Computed values

According to GGA-PBEsol, a Vac_O[0] center in BaGaIrO6 (space group P312) (27 atoms per supercell, pure elements as reference) has a defect formation energy of 1.31 eV.
At the HSE level, a B_i[0] center in BiSe5Y6 (space group C2/m) (36 atoms per supercell, pure elements as reference) (remark: doubtful: it includes the strain energy of another functional's geometry) shows a defect formation energy of 2.72 eV.
At the HSE level, a Vac_N[0] center (site 2 of 4) in ordered Ga1.5Al0.5NSb (space group P1) (32 atoms per supercell, pure elements as reference) (remark: doubtful: it includes the strain energy of another functional's geometry) shows a defect formation energy of 1.56 eV.
According to HSE, an O_i[0] center in As2CaGa2O7 (space group R32) (36 atoms per supercell, pure elements as reference) has a defect formation energy of -1.01 eV.
According to r²SCAN, a Vac_Ag[0] center (site 1 of 2) in Ag3Au12Cr (space group P4/mmm) (32 atoms per supercell, pure elements as reference) has a defect formation energy of 0.65 eV.
According to r²SCAN, a neutral Mo-on-Ir antisite in WMoRu4Ir2 (space group Amm2) (32-atom cell, from the pure elements) has a defect formation energy of 1.27 eV.
According to GGA-PBEsol, a Rh_Zn[0] center in ordered Mg0.5Zn0.5HfRh2 (space group R-3m) (32 atoms per supercell, pure elements as reference) has a defect formation energy of 1.41 eV.
According to r2SCAN+SOC, a Vac_Rh[0] center (site 1 of 3) in B6Rh8Sr3 (space group Fmmm) (34 atoms per supercell, pure elements as reference) (remark: doubtful: it includes the strain energy of another functional's geometry) has a defect formation energy of 3.37 eV.